DFT results

According to SevenNet-0 (machine-learned potential), ordered Ga0.4In0.6N [No. 139] has a volume of 12.0 Å³/atom.